When NbRh3 (P63/mmc) is calculated with RPBE, the lattice parameter a is 5.5714 Å and the lattice parameter c is 4.4607 Å.